Simulation summary

compound, space group, theory, remark, computed whole band gap of the insulating spin [eV]
CoCeRbS₃, No. 63, r2SCAN+rVV10, -, 2.16
CoNiSe₄, No. 14, r²SCAN, -, 0.66
Mn₇SmO₁₂, No. 204, r2SCAN+U, 4f levels left out, 4.15
PtRb₄O₄, No. 87, r²SCAN, -, 3.02
CrMnMg₆O₈, No. 123, r2SCAN+U, -, 5.43
OsTl₃Na₂O₆, No. 12, r²SCAN, -, 0.67
Pu₂Br₅, No. 11, r2SCAN+rVV10, -, 4.21
PuUNa₂Te₄, No. 10, r2SCAN+rVV10, -, 2.22